First-principles data

PET-MAD-S 1.6 (machine-learned potential) gives ordered Ta0.5Nb0.5N (P3m1) an incompressibility of 241 GPa.

r2SCAN meta-GGA predicts that BaCo3Cu2 (P6/mmm) has an incompressibility of 89 GPa.

MACE-MPA-0 (machine-learned potential) gives CoIr2Ge4 (C2/m) an incompressibility of 132 GPa.

HSE06 hybrid DFT gives Gd2Ag2In (P4/mbm) an incompressibility of 66 GPa.